Computed values

β-gallium oxide, nitrogen–aluminum defect pair (N_{O}–Al_{Ga}); HSE06; donor level (+/0) above Ev: 1.64 eV; donor level (+/0) below Ec: 2.54 eV; acceptor level (0/-) above Ev: 2.53 eV; acceptor level (0/-) below Ec: 1.65 eV
GaAgSiSe4 (I-4), gallium-site vanadium; r2SCAN+rVV10 with HSE06 band edges; donor level (+/0) above Ev: 0.49 eV; donor level (+/0) below Ec: 2.15 eV; acceptor level (0/-) above Ev: 1.77 eV; acceptor level (0/-) below Ec: 0.87 eV
rutile hafnium oxide, hafnium-site tantalum (Ta_{Hf}); r2SCAN with HSE06 band edges; donor level (+/0) above Ev: 4.39 eV; donor level (+/0) below Ec: 1.24 eV; acceptor level (0/-) above Ev: 5.01 eV; acceptor level (0/-) below Ec: 0.62 eV; double acceptor level (-/2-) above Ev: 5.10 eV; double acceptor level (-/2-) below Ec: 0.54 eV
BaTeS3 (Pnma), tellurium-site cobalt (Co_{Te}); r2SCAN+rVV10 with HSE06 band edges; acceptor level (0/-) above Ev: 1.18 eV; acceptor level (0/-) below Ec: 1.50 eV; double acceptor level (-/2-) above Ev: 1.71 eV; double acceptor level (-/2-) below Ec: 0.97 eV
chalcopyrite Ga0.5Al0.5P, native phosphorus interstitial (P_{i}); HSE06 (remark: further charges may be stable); transition level (3+/+) above Ev: 0.21 eV; transition level (3+/+) below Ec: 2.07 eV; donor level (+/0) above Ev: 0.84 eV; donor level (+/0) below Ec: 1.44 eV; acceptor level (0/-) above Ev: 1.37 eV; acceptor level (0/-) below Ec: 0.92 eV
CaMg(AsO4)F (C2/c), N on O's site, site 8f at 0.11 0.22 0.62; HSE06; triple donor level (3+/2+) above Ev: 1.41 eV; triple donor level (3+/2+) below Ec: 4.91 eV; acceptor level (0/-) above Ev: 2.91 eV; acceptor level (0/-) below Ec: 3.41 eV
Hg2MgSe3 (Imm2), selenium vacancy (V_{Se}), Wyckoff 4d, x = 0, y = 0.16, z = 0.25; DD-RSH-CAM (remark: further charges may be stable); transition level (2+/0) above Ev: 1.26 eV; transition level (2+/0) below Ec: 0.07 eV
Sn2Ag3Si3P6 (I-43m), phosphorus-site sulfur (S_{P}); r2SCAN with HSE06 band edges; donor level (+/0) above Ev: 0.31 eV; donor level (+/0) below Ec: 0.20 eV; acceptor level (0/-) above Ev: 0.49 eV; acceptor level (0/-) below Ec: 0.02 eV
NZP-type BaZr4P6O24, oxygen vacancy (V_{O}), Wyckoff position 18f (-0.02, 0.18, 0.8); r2SCAN with HSE06 band edges; transition level (2+/0) above Ev: 2.71 eV; transition level (2+/0) below Ec: 3.72 eV; acceptor level (0/-) above Ev: 5.59 eV; acceptor level (0/-) below Ec: 0.84 eV
zincblende indium phosphide, vacancy–oxygen defect pair (V_{In}–O_{P}); r2SCAN (remark: O_P–v_In(+4) can rearrange into a lower defect; the host may rearrange around O_P–v_In(+4); O_P–v_In(+2) can rearrange into a lower defect; O_P–v_In can rearrange into a lower defect; the host may rearrange around O_P–v_In(+2); at or just beyond a band edge in HSE06); transition level (4+/2+) above Ev: -0.35 eV
Y2SrS4 (Cmcm), sulfur-site chlorine (Cl_{S}), 4c (0, 0.45, 0.25); HSE06; donor level (+/0) above Ev: 2.22 eV; donor level (+/0) below Ec: 0.02 eV
SrGeTeO6 (P312), oxygen vacancy (V_{O}); DD-RSH-CAM (remark: further charges may be stable); double donor level (2+/+) above Ev: 3.71 eV; double donor level (2+/+) below Ec: 3.47 eV; donor level (+/0) above Ev: 4.00 eV; donor level (+/0) below Ec: 3.18 eV